Crystal  Symmetry  Case  Method  Remark  Smallest-magnitude principal value of the ¹⁷O hyperfine tensor [MHz]  Principal component of A(¹⁷O) with the second-largest magnitude [MHz]  ¹⁷O HFC principal value A_ii (greatest in magnitude) [MHz]  Core-polarisation term of the isotropic ¹⁷O HFCC [MHz]
low quartz (SiO2)  -  H–Ge defect pair (H_i–Ge_Si), charge 0, spin 1/2, about C1 symmetry, nucleus: O with 2 Si at 1.61 to 1.62 Å, 3.25 Å from the atom with the most spin  HSE06  this charge is never the stable one  -5.51  -5.54  -9.64  0.78
monoclinic HfO2  P21/c  N on O's site next to interstitial F, charge -1, spin 1/2, on the O site with 3 Hf at a mean 2.08 Å, about C1 symmetry, nucleus: O with 3 Hf at 2.04 to 2.09 Å, 2.44 Å from the atom with the most spin  HSE06  this charge is never the stable one  -21.0  -21.3  -55.8  9.34